{"formula": "(Sc, W) co-doped monoclinic Hf0.5Zr0.5O2 (P21/c) with 12.5% Sc and 6.25% W on the cation sites", "case": "stress-free, one quasi-random Hf13Zr13Sc4W2O64 cell", "xc": "r²SCAN", "remark": "not checked against measurements", "relative energy (polar Pca2_1 phase = 0) [meV per formula unit]": -60.4}
{"formula": "antipolar orthorhombic (Pbca) Hf0.5Zr0.5O2 with Al on 6.25% of the cation sites and P on 6.25% of the cation sites", "case": "stress-free, one quasi-random Hf14Zr14Al2P2O64 cell", "xc": "r²SCAN", "remark": "not checked against measurements", "relative energy (polar Pca2_1 phase = 0) [meV per formula unit]": 38.1}
{"formula": "ZrO2 in its antipolar Pbca polymorph with 12.5% of the cation sites occupied by Al, 3.12% O vacancies for compensation and a layered dopant arrangement filling adjacent cation planes in turn normal to the polar phase's c direction", "case": "stress-free, Zr28Al4O62 cell", "xc": "DFT-LDA", "remark": "not checked against measurements; the polar phase is strongly distorted", "relative energy (polar Pca2_1 phase = 0) [meV per formula unit]": 18.1}
{"formula": "vacancy-compensated monoclinic P21/c ZrO2 (6.25 cation% Al, 1.56% of O sites vacant) with the dopants in successively filled adjacent cation layers perpendicular to [010] of the polar phase", "case": "stress-free, Zr30Al2O63 cell", "xc": "r2SCAN+rVV10", "remark": "not checked against measurements", "relative energy (polar Pca2_1 phase = 0) [meV per formula unit]": -31.9}
{"formula": "Ca,Ta co-doped antipolar orthorhombic Pbca ZrO2 with 6.25% Ca and 12.5% Ta on the cation sites", "case": "stress-free, one quasi-random Zr26Ta4Ca2O64 cell", "xc": "r²SCAN", "remark": "not checked against measurements", "relative energy (polar Pca2_1 phase = 0) [meV per formula unit]": -6.0}
{"formula": "tetragonal P42/nmc ZrO2 with Ca and W substituting 3.12% and 3.12% of the cations, respectively", "case": "stress-free, one quasi-random Zr30CaWO64 cell", "xc": "HSE06 on r2SCAN+rVV10 geometries", "remark": "the same calculation in r2SCAN+rVV10 missed its lab check", "relative energy (polar Pca2_1 phase = 0) [meV per formula unit]": 15.6}
{"formula": "Sc,W co-doped antipolar orthorhombic Pbca HfO2 with 6.25% Sc and 3.12% W on the cation sites", "case": "stress-free, one quasi-random Hf29Sc2WO64 cell", "xc": "GGA-PBEsol", "remark": "not checked against measurements", "relative energy (polar Pca2_1 phase = 0) [meV per formula unit]": -14.6}
{"formula": "nonpolar orthorhombic Pbcn HfO2 co-doped with 6.25% Al on the cation sublattice and 3.12% H on the anion sublattice", "case": "stress-free, one quasi-random Hf30Al2O62H2 cell", "xc": "GGA-PBEsol", "remark": "not checked against measurements", "relative energy (polar Pca2_1 phase = 0) [meV per formula unit]": 58.8}
{"formula": "monoclinic (P21/c) Hf0.5Zr0.5O2 with La on 6.25% of the cation sites and W on 3.12% of the cation sites", "case": "stress-free, one quasi-random Zr15Hf14La2WO64 cell", "xc": "r²SCAN", "remark": "not checked against measurements", "relative energy (polar Pca2_1 phase = 0) [meV per formula unit]": -33.8}